Calculated properties

gas-phase dissociative electron attachment e⁻ + TiCl4(SMe2) → TiCl3(SMe2) + Cl⁻ / B2GP-PLYP-D3(BJ)//ωB97X-D3(BJ) (remark: not checked against measurements) / thermodynamic threshold energy at 0 K: -0.07 eV
the gas-phase ion-pair formation e⁻ + TaCl4(NHMe) → TaCl4⁻ + NHMe⁺ (rearranged) + e⁻ / PBE0-D3(BJ)//ωB97X-D3(BJ) (remark: not checked against measurements; a ground state's spin is unsure) / thermodynamic threshold energy at 0 K: 7.67 eV
gas-phase dissociative electron attachment e⁻ + NHiPr → iPr + NH⁻, parent molecule: isopropylaminyl radical / B2GP-PLYP-D3(BJ)//ωB97X-D3(BJ) (remark: not checked against measurements) / thermodynamic threshold energy at 0 K: 2.97 eV
gas-phase dissociative ionization e⁻ + RuCp(allyl)(CO) → Ru(allyl)(CO) + Cp⁺ + 2 e⁻ / B2GP-PLYP-D3(BJ)//ωB97X-D3(BJ) (remark: not checked against measurements) / thermodynamic threshold energy at 0 K: 12.87 eV
the gas-phase ion-pair formation e⁻ + InMe2(NMe3) → InMe(NMe3)⁺ + CH3⁻ + e⁻ / B2GP-PLYP-D3(BJ)//ωB97X-D3(BJ) (remark: not checked against measurements) / thermodynamic threshold energy at 0 K: 7.59 eV
the gas-phase dissociative electron attachment e⁻ + ZrCl3(OPh) → ZrCl2(OPh)⁻ + Cl / r2SCAN-D4//ωB97X-D3(BJ) (remark: not checked against measurements) / thermodynamic threshold energy at 0 K: 3.93 eV
the gas-phase ion-pair formation e⁻ + SiCl(OMe)3 → Si(OMe)3⁺ + Cl⁻ + e⁻ / r2SCAN-D4//ωB97X-D3(BJ) (remark: not checked against measurements) / thermodynamic threshold energy at 0 K: 7.68 eV
gas-phase dissociative electron attachment e⁻ + MoCl(OEt) → Mo(OEt)⁻ + Cl / r2SCAN-D4//ωB97X-D3(BJ) (remark: not checked against measurements) / thermodynamic threshold energy at 0 K: 3.84 eV